{"compound": "O dangling bond (backed by one Si) near the interface of SiO2 on Si(001)", "system": "4.0 Å from interface 1 on the amorphous SiO₂ side", "method": "DFT-r2SCAN", "remark": "one site in one model; shallow levels aren't counted; a metastable neutral radical may be missing", "stable charge state throughout the Si band gap [e]": -1}